Calculated properties

We ran rev-vdW-DF2 on the reaction CHCHC(C(C)(CH))CHCHC* → CHCHCCHCHC* + CHCC* on Ru(10-11) (remark: this method missed its lab check) and found that its energy barrier for the surface reaction from the adsorbed initial state is 1.02 eV.
We ran optB88-vdW//rev-vdW-DF2 on the elementary step BH2OH* + * → BHOH* + H* on Mo(110) (remark: the same calculation in rev-vdW-DF2 missed its lab check) and found that its energy barrier for the surface reaction from the adsorbed initial state is 0.33 eV and its saddle-point energy with respect to the gaseous reactant is -1.72 eV.